First-principles data

1. MoAl (space group Cmcm, no. 63): revTPSS density of states within about 0.2 eV of the Fermi level 0.709 states/eV per atom, mean Fermi velocity 3.555 10⁵ m/s
2. PdNiO₂ (space group R3̄m, no. 166), biaxially strained by -0.5% in the (0001) plane: r²SCAN-L density of states within about 0.2 eV of the Fermi level 0.603 states/eV per atom, mean Fermi velocity 3.002 10⁵ m/s, energy relative to the unstrained cell 0.650 meV/atom, mean in-plane stress, positive in tension -1.568 GPa
3. CrNi3S4 (space group P-43m): DFT-PBEsol density of states within about 0.2 eV of the Fermi level 1.097 states/eV per atom
4. Mo₂Al₃ (space group C2/m, no. 12): hybrid DFT (HSE06) density of states within about 0.2 eV of the Fermi level 0.508 states/eV per atom, shear modulus (Hill average) 90.94 GPa, Young's modulus (Hill average) 231.7 GPa, Poisson's ratio (Hill average) 0.274, longitudinal speed of sound in a polycrystal 6.939 km/s, transverse speed of sound in a polycrystal 3.874 km/s
5. CdGe3C2 (space group P3m1), at 5 GPa: hybrid DFT (HSE06) density of states within about 0.2 eV of the Fermi level 0.211 states/eV per atom
6. Ca₃InO (space group Pm3̄m, no. 221): rMS-RPBEl density of states within about 0.2 eV of the Fermi level 0.652 states/eV per atom
7. WPtCuZn (space group F4̄3m, no. 216): DFT (r2SCAN) density of states within about 0.2 eV of the Fermi level 0.767 states/eV per atom, mean Fermi velocity 3.325 10⁵ m/s, Drude plasma energy (mean over directions) 4.486 eV, resistivity times mean free path, ρλ (mean over directions) 9.919 10⁻¹⁶ Ω m²
8. BaZnSi3 (space group I-4m2), on the lattice of BaZnAl3: DFT (LDA) density of states within about 0.2 eV of the Fermi level 0.383 states/eV per atom
9. CrZnAl₂ (space group I4̄m2, no. 119): WC density of states within about 0.2 eV of the Fermi level 0.266 states/eV per atom, mean Fermi velocity 1.669 10⁵ m/s
10. Ca₂HfZrSbP₃ (space group Pm, no. 6), P = 4 GPa: SCAN+rVV10 density of states within about 0.2 eV of the Fermi level 0.158 states/eV per atom
11. TaNbP₂ (space group Pmm2, no. 25): WC density of states within about 0.2 eV of the Fermi level 0.113 states/eV per atom
12. HfNbO₄ (space group I4̄m2, no. 119), P = 16 GPa: WC density of states within about 0.2 eV of the Fermi level 0.595 states/eV per atom
13. Ir₅Tl (space group Cmmm, no. 65), in the Pt₅Tl lattice: HISS density of states within about 0.2 eV of the Fermi level 0.572 states/eV per atom
14. Sr₂In₃Sn (space group Cm, no. 8): DFT (r2SCAN) density of states within about 0.2 eV of the Fermi level 0.371 states/eV per atom, Drude plasma energy (mean over directions) 3.138 eV, resistivity times mean free path, ρλ (mean over directions) 28.60 10⁻¹⁶ Ω m²
15. Nb3In (space group Cmmm): DFT (r2SCAN) density of states within about 0.2 eV of the Fermi level 0.904 states/eV per atom, Drude plasma energy (mean over directions) 5.762 eV, resistivity times mean free path, ρλ (mean over directions) 8.225 10⁻¹⁶ Ω m², energy relative to the P4/mmm structure 74.55 meV/atom
16. Sr₂CuZn (space group R3m, no. 160), uniaxial ε_[112̄0] = +3.6%, ε⊥ = 0: DFT-PBEsol density of states within about 0.2 eV of the Fermi level 0.681 states/eV per atom, mean Fermi velocity 4.929 10⁵ m/s, energy relative to the unstrained cell 5.311 meV/atom, uniaxial stress, positive in tension 1.539 GPa
17. ZrAgGa₂ (space group P4/mmm, no. 123), under biaxial strain of +3% in the (001) plane, other dimensions fixed: DFT (LDA) density of states within about 0.2 eV of the Fermi level 0.359 states/eV per atom, mean Fermi velocity 6.270 10⁵ m/s, energy relative to the unstrained cell 23.51 meV/atom, mean in-plane stress, positive in tension 7.177 GPa
18. ScNiAl₂ (space group Cmcm, no. 63): DFT (r2SCAN) density of states within about 0.2 eV of the Fermi level 0.384 states/eV per atom
19. RhNiAg₄ (space group Pmmm, no. 47), in the RhPdAg₄ lattice: hybrid DFT (HSE06) density of states within about 0.2 eV of the Fermi level 0.312 states/eV per atom, largest spin moment on one atom 1.034 μB
20. Nb₂RuMo₂ (space group I4/mmm, no. 139): LAK density of states within about 0.2 eV of the Fermi level 0.669 states/eV per atom
21. RhCuTe₄ (space group P2/m, no. 10), uniaxial strain ε = -0.8% along [100]: DFT-PBEsol density of states within about 0.2 eV of the Fermi level 0.442 states/eV per atom, energy relative to the unstrained cell 0.242 meV/atom, uniaxial stress, positive in tension -0.492 GPa
22. PdPtH6 (space group R-3): PBEsol+SOC density of states within about 0.2 eV of the Fermi level 0.130 states/eV per atom
23. Ca₂RuIrGaSi (space group Pmm2, no. 25), applied [010]–[100] shear of +6.75%: DFT-PBEsol density of states within about 0.2 eV of the Fermi level 0.325 states/eV per atom, energy relative to the unstrained cell 21.73 meV/atom, shear stress 5.088 GPa
24. BaMgCu₂Al₂ (space group P3̄m1, no. 164): r²SCAN+SOC density of states within about 0.2 eV of the Fermi level 0.421 states/eV per atom